First-principles data

Cu1 Lu1 Sn1 (P63mc, hexagonal) was studied in r2SCAN, where its average QTAIM charge of Lu equals 1.57 e, its average QTAIM charge of Cu equals -0.65 e and its average QTAIM charge of Sn equals -0.92 e.
In2 Ir2 Pt1 Sn1 Y3 (Amm2, orthorhombic) was studied in r2SCAN, where its average QTAIM charge of Y equals 1.72 e, its average QTAIM charge of Ir equals -1.93 e, its average QTAIM charge of Pt equals -1.63 e, its average QTAIM charge of In equals 0.13 e and its average QTAIM charge of Sn equals 0.08 e.
Within r2SCAN, Pd3 Pt3 Rh2 (Immm, orthorhombic) is found to have an average QTAIM charge of Rh of 0.18 e, an average QTAIM charge of Pd of 0.08 e and an average QTAIM charge of Pt of -0.21 e.
Within r2SCAN, Al9 Ca1 Fe3 (C2/m, monoclinic) is found to have an average QTAIM charge of Ca of 1.30 e, an average QTAIM charge of Fe of -2.04 e and an average QTAIM charge of Al of 0.53 e.
Within r2SCAN, Sc2Pd6Ga (R-3m) is found to have an average QTAIM charge of Sc of 1.71 e, an average QTAIM charge of Pd of -0.66 e and an average QTAIM charge of Ga of 0.54 e.
Within r2SCAN, B2 C1 Y1 (P42/mbc, tetragonal) is found to have an average QTAIM charge of Y of 1.76 e, an average QTAIM charge of B of 0.37 e and an average QTAIM charge of C of -2.51 e.
Within r2SCAN, MgCuAs (Pnma) is found to have an average QTAIM charge of Mg of 1.65 e, an average QTAIM charge of Cu of -0.03 e and an average QTAIM charge of As of -1.62 e.
C6H6AgN3O4 (P21/c, monoclinic) was studied in r2SCAN+rVV10, where its average QTAIM charge of Ag equals 0.68 e, its average QTAIM charge of C equals 0.99 e, its average QTAIM charge of O equals -1.26 e, its average QTAIM charge of N equals -0.97 e and its average QTAIM charge of H equals 0.22 e.
BaCuS3 (P21) was studied in r2SCAN+rVV10, where its average QTAIM charge of Ba equals 1.50 e, its average QTAIM charge of Cu equals 0.56 e and its average QTAIM charge of S equals -0.69 e.
S6 Si1 V3 (P63/mcm, hexagonal) was studied in r2SCAN, where its average QTAIM charge of V equals 1.39 e, its average QTAIM charge of Si equals 2.03 e and its average QTAIM charge of S equals -1.03 e.
Within r2SCAN, Bi2 Ge1 Pd8 (C2/m, monoclinic) is found to have an average QTAIM charge of Pd of -0.21 e, an average QTAIM charge of Ge of 0.55 e and an average QTAIM charge of Bi of 0.57 e.
As1 La1 Se1 Zn1 (R-3m, rhombohedral) was studied in r2SCAN+rVV10, where its average QTAIM charge of La equals 1.75 e, its average QTAIM charge of Zn equals 0.56 e, its average QTAIM charge of As equals -1.19 e and its average QTAIM charge of Se equals -1.12 e.